Calculations on the reaction NH₂* → NH* + H* on Mo(110) precovered with 7.1 NH per nm² (1.12 nm² cell) with harmonic transition-state theory on rev-vdW-DF2 (remark: this method missed its lab check on clean surfaces' barriers; the layer rearranges into a higher form than its reference, and a lower one may exist; the layer has a lower arrangement that the search missed; the barrier may be too high, as the path starts above the reactants' lowest state; the layer rearranges into a lower form than its reference; the search may have missed a lower arrangement of the layer) yield a log10 of the backward rate constant in s⁻¹ (300 °C, per site at unit coverages) of 3.2.
Calculations on the reaction cyclo[CH(Si)CHCHCHCH]* → (Cp)* + Si* on Sc/Si-terminated ScSi(010) (axes c < a < b) with harmonic transition-state theory on optB88-vdW//rev-vdW-DF2 (remark: the same calculation in rev-vdW-DF2 missed its lab check on barriers; the program warned about an electronic state; the saddle has no imaginary mode on a rigid slab) yield a log10 of the backward rate constant in s⁻¹ (300 °C, per site at unit coverages) of -1.7.
With harmonic transition-state theory on RPBE//rev-vdW-DF2, we obtain for the bond-breaking step that turns adsorbed SiClCH₂CHCH₂ into adsorbed SiCH₂CHCH₂ plus chlorine adatom on Ni/Si-terminated NiSi(111) (remark: a pose that displaces a surface atom is lower) a log10 of the backward rate constant in s⁻¹ (300 °C, per site at unit coverages) of 7.9.
Calculations on Mo(NH₂)Br₄* dissociation to Mo(NH)Br₄* and H* on the Mo/N termination of β-Mo₂N(001) with harmonic transition-state theory on r2SCAN+rVV10//rev-vdW-DF2 (remark: the same calculation in rev-vdW-DF2 missed its lab check on barriers) yield a log10 of the backward rate constant in s⁻¹ (300 °C, per site at unit coverages) of 1.0.
With harmonic transition-state theory on rev-vdW-DF2, we obtain for the RuH(PF₂)₂(PF₃)₂* fragmentation step giving RuH(PF₂)₂(PF₃)* + PF₃* on an Ru(0001) slab (remark: this method missed its lab check on barriers; the barrier may be far too high, as the path may not begin at the reactant's lowest pose; the path may not begin at the reactant's pose) a log10 of the backward rate constant in s⁻¹ (300 °C, per site at unit coverages) of 3.8.
With harmonic transition-state theory on RPBE//rev-vdW-DF2, we obtain for cleavage of iodine from surface-bound SiI₃N(CH₃)₂, with SiI₂N(CH₃)₂ and I both staying adsorbed, on NbSi₂(101̄2) terminated by silicon (remark: further bonds break past the saddle) a log10 of the backward rate constant in s⁻¹ (300 °C, per site at unit coverages) of -2.0 and a log10 of the reaction probability per collision from the gas (300 °C) of -13.0.
With harmonic transition-state theory on RPBE//rev-vdW-DF2, we obtain for the reaction SiH4* + Cl* → SiH3* + HCl* on Rh(111) precovered with 6.0 Cl per nm² (1.01 nm² cell) (remark: a bond is so stretched that an adsorbate may be little more than its pieces; an adsorbed state may be short-lived) a log10 of the backward rate constant in s⁻¹ (300 °C, per site at unit coverages) of 6.8.
With harmonic transition-state theory on r2SCAN+rVV10//rev-vdW-DF2, we obtain for the reaction Cu(P(CH3)3)(acac)* → Cu(P(CH3)3)* + acac* on Al-terminated θ-CuAl2(001) (acac: acetylacetonate) (remark: the same calculation in rev-vdW-DF2 missed its lab check on barriers; the surface itself rearranges; the barrier may be too low, as DFT didn't follow the whole path) a log10 of the backward rate constant in s⁻¹ (300 °C, per site at unit coverages) of 4.4.